Calculated properties

CuLiS in P4_2/mmc; PBEsol; bulk modulus 76 GPa
SnSiGe2 in Cm; r2SCAN; bulk modulus 68 GPa
OsRuAl4 in C2/m; PET-MAD-S 1.6+D3(BJ) (machine-learned potential); bulk modulus 170 GPa
Fe6GeSi3Sn2 in P-6m2; PET-OMat-S (machine-learned potential); bulk modulus 128 GPa